formula, space group, method, electron DOS effective mass [mₑ], CB effective density of states at 300 K [cm⁻³], energy separation to the next conduction band of the same spin [eV], hole effective mass [mₑ], valence-band density-of-states effective mass [mₑ], 300 K effective density of valence-band states N_V [cm⁻³]
orthorhombic Co1 O4 Re1, Cmmm, r²SCAN+U, 2.1, 7.6e+19, 0.00, 1.3, 4.4, 2.3e+20